When Sr2MgAl3 in Cm is calculated with PET-OMat-S (machine-learned potential), the bulk modulus is 36 GPa.